Calculated properties

r²SCAN+rVV10 gives a rocksalt MgO/ZnO (110) superlattice (2 and 1 cation planes in turn, stress-free, space group Immm) (remark: not checked against measurements) an effective co-ordination number of zinc of 6, a largest zinc shift from the ideal position of 0.00 angstrom and a largest oxygen shift from the ideal position of 0.04 angstrom.